Computed values

a-InGaZnO4 (low density, 4.75 g/cc), O atom (bonded to 2 In and 1 Ga; 2.88 Å from the defect) at an O vacancy (charge +2; the missing O was bonded to 1 In and 2 Ga; nearest metals Ga at 1.9 Å, Ga at 2.0 Å, In at 2.4 Å, Ga at 3.3 Å and Ga at 3.5 Å) by HSE06 on r²SCAN geometries (remark: such values missed their lab check; a learned potential made the glass) => electric quadrupole coupling constant C_Q of the O-17 nucleus 5.54 MHz
amorphous Ga2O3 (a-Ga2O3), O atom (bonded to 3 Ga; 2.56 Å from the defect) at interstitial H (charge -1; as H on metal; nearest metals Ga at 1.5 Å, Ga at 2.3 Å, Ga at 3.0 Å, Ga at 3.4 Å and Ga at 3.5 Å) by r²SCAN (remark: such values missed their lab check; a learned potential made the glass; usually not the lowest form at this charge; includes a lasting rearrangement of the glass) => electric quadrupole coupling constant C_Q of the O-17 nucleus 6.77 MHz, quadrupole asymmetry parameter η 0.43
amorphous oxide with a metal composition of In:Ga:Zn = 4:2:3, O atom (bonded to 2 In, 1 Ga and 1 Zn; 2.82 Å from the defect) at an O vacancy holding one H (charge -1; as H on metal; the missing O was bonded to 1 In, 1 Ga and 2 Zn; nearest metals In at 1.4 Å, In at 2.1 Å, In at 2.1 Å, Zn at 3.0 Å and Ga at 3.4 Å) by LAK on r²SCAN geometries (remark: such values missed their lab check; a learned potential made the glass; metals trap two of the electrons, and in HSE06 such forms are almost never as stable as charge +1) => electric quadrupole coupling constant C_Q of the O-17 nucleus -2.22 MHz
amorphous In2O3, O atom (bonded to 3 In at 2.06 to 2.08 Å), defect-free, quenched sample 2 by HSE06 on r²SCAN geometries (remark: such values missed their lab check; a learned potential made the glass) => electric quadrupole coupling constant C_Q of the O-17 nucleus 5.37 MHz
amorphous oxide with a metal composition of In:Ga:Zn = 5:1:6, O atom (bonded to 2 In and 2 Zn at 1.99 to 2.22 Å), quenched structure 4, no defects by r²SCAN (remark: such values missed their lab check; a learned potential made the glass) => electric quadrupole coupling constant C_Q of the O-17 nucleus 1.41 MHz, quadrupole asymmetry parameter η 0.72
amorphous oxide with a metal composition of In:Ga:Zn = 5:1:3, O atom (bonded to 2 Ga and 1 Zn; 2.83 Å from the defect) at an O vacancy holding two H (charge 0; as two H on metals; the missing O was bonded to 3 In and 1 Ga; nearest metals Ga at 1.9 Å, In at 2.3 Å, In at 2.3 Å, In at 2.4 Å and In at 3.5 Å) by r²SCAN (remark: such values missed their lab check; a learned potential made the glass) => electric quadrupole coupling constant C_Q of the O-17 nucleus 4.89 MHz, quadrupole asymmetry parameter η 0.49
amorphous oxide with a metal composition of In:Ga:Zn = 3:1:1, O atom (bonded to 3 In and 1 Ga; 2.59 Å from the defect) at an O vacancy holding one H (charge -1; as H on metal; the missing O was bonded to 3 In and 1 Ga; nearest metals Ga at 1.4 Å, In at 2.0 Å, In at 2.5 Å, In at 3.6 Å and Ga at 3.9 Å) by LAK on r²SCAN geometries (remark: such values missed their lab check; a learned potential made the glass; metals trap two of the electrons, and in HSE06 such forms are almost never as stable as charge +1) => electric quadrupole coupling constant C_Q of the O-17 nucleus 2.64 MHz
amorphous In-Ga-Zn oxide (In:Ga:Zn = 2:1:1), O atom (bonded to 3 In and 1 Ga; 2.74 Å from the defect) at an O vacancy holding two H (charge 0; as two H on metals; the missing O was bonded to 3 In and 1 Zn; nearest metals In at 2.0 Å, In at 2.2 Å, In at 2.3 Å, Zn at 3.1 Å and Ga at 3.6 Å) by HSE06 on r²SCAN geometries (remark: such values missed their lab check; a learned potential made the glass) => electric quadrupole coupling constant C_Q of the O-17 nucleus 2.53 MHz
amorphous oxide with a metal composition of In:Ga:Zn = 3:1:2, O atom (bonded to 2 In and 1 Zn; 2.41 Å from the defect) at interstitial H (charge -1; as a hydroxyl; nearest metals In at 2.6 Å, In at 2.6 Å, Ga at 2.7 Å, Zn at 2.8 Å and In at 3.1 Å) by HSE06 on r²SCAN geometries (remark: such values missed their lab check; a learned potential made the glass; it may ionize in a larger cell; metals trap two of the electrons, and in HSE06 such forms are almost never as stable as charge +1) => electric quadrupole coupling constant C_Q of the O-17 nucleus 3.14 MHz
amorphous oxide with a metal composition of In:Ga:Zn = 1:3:6, O atom (bonded to 1 In, 1 Ga and 2 Zn at 1.85 to 2.35 Å), quenched structure 1, no defects by r²SCAN (remark: such values missed their lab check; a learned potential made the glass) => electric quadrupole coupling constant C_Q of the O-17 nucleus -2.78 MHz, quadrupole asymmetry parameter η 0.88
amorphous In-Zn oxide (In:Zn = 1:5), O atom (bonded to 1 In and 3 Zn at 1.90 to 2.12 Å), defect-free, quenched sample 2 by r²SCAN (remark: such values missed their lab check; a learned potential made the glass; the sign means little, as η is near 1) => electric quadrupole coupling constant C_Q of the O-17 nucleus 2.45 MHz, quadrupole asymmetry parameter η 0.99
amorphous oxide with a metal composition of In:Ga:Zn = 1:2:1, O atom (bonded to 3 In and 1 Zn at 1.92 to 2.39 Å), quenched structure 3, no defects by HSE06 on r²SCAN geometries (remark: such values missed their lab check; a learned potential made the glass; the sign means little, as η is near 1) => electric quadrupole coupling constant C_Q of the O-17 nucleus 1.97 MHz
amorphous oxide with a metal composition of In:Ga:Zn = 2:1:2, O atom (bonded to 1 In, 1 Ga and 1 Zn; 3.59 Å from the defect) at interstitial H (charge +1; as a hydroxyl; nearest metals In at 2.5 Å, In at 2.7 Å, In at 2.8 Å, Zn at 2.8 Å and In at 2.9 Å) by LAK on r²SCAN geometries (remark: such values missed their lab check; a learned potential made the glass; includes a lasting rearrangement of the glass) => electric quadrupole coupling constant C_Q of the O-17 nucleus 4.46 MHz
amorphous oxide with a metal composition of In:Ga:Zn = 10:1:1, O atom (bonded to 2 In and 1 Ga; 2.82 Å from the defect) at an O vacancy holding one H (charge +1; as H on metal; the missing O was bonded to 3 In; nearest metals In at 1.9 Å, In at 2.2 Å, In at 2.8 Å, In at 3.3 Å and In at 3.6 Å) by r²SCAN (remark: such values missed their lab check; a learned potential made the glass) => electric quadrupole coupling constant C_Q of the O-17 nucleus 5.14 MHz, quadrupole asymmetry parameter η 0.44
amorphous oxide with a metal composition of In:Ga:Zn = 1:3:2, O atom (bonded to 3 Ga at 1.84 to 1.89 Å), quenched structure 5, no defects by r²SCAN with semicore states (remark: such values missed their lab check; a learned potential made the glass) => electric quadrupole coupling constant C_Q of the O-17 nucleus 5.36 MHz
amorphous oxide with a metal composition of In:Ga:Zn = 1:1:2, O atom (bonded to 1 In, 1 Ga and 2 Zn at 1.81 to 2.16 Å), quenched structure 3, no defects by r²SCAN with semicore states (remark: such values missed their lab check; a learned potential made the glass) => electric quadrupole coupling constant C_Q of the O-17 nucleus -1.65 MHz